Simulation summary

Cm2GeMoO8 [I-4] | r2SCAN | mean net Bader charge per curium atom 2.23 e | mean Bader charge on germanium atoms 2.44 e | mean Bader charge on molybdenum atoms 2.79 e | mean Bader charge on oxygen atoms -1.21 e